Cu₄P₂BrCl [I-4] by MACE-MPA-0 (machine-learned potential) => formation energy per atom -0.12 eV atom⁻¹
C₄H₃P₃ [Pc] by DFT (LDA) (remark: doubtful: it includes the strain energy of another functional's geometry) => formation energy per atom 0.44 eV atom⁻¹
La₃ScPt₄ [P4/mmm] by DFT (PBEsol) => formation energy per atom -1.01 eV atom⁻¹
CrPt6Ga [P4/mmm] by DFT (PBEsol) => formation energy per atom -0.33 eV atom⁻¹